crystal & space group & system & method & volume [Å3/atom] \\
\hline
TiNb & R-3m & - & PET-MAD-S 1.6 (machine-learned potential) & 17.7 \\
Zr8Mo4CN3 & P-3m1 & under 8 GPa pressure & PET-OMAD-S (machine-learned potential) & 14.9 \\